DFT results

When Ag2CaSnS4 (I-42m) is calculated with r2SCAN meta-GGA (remark: without LO-TO splitting), the highest Γ-point phonon frequency is 344 cm⁻¹.

When TiGeSi2O8 (Immm) is calculated with DSH, the computed bandgap energy is 4.99 eV.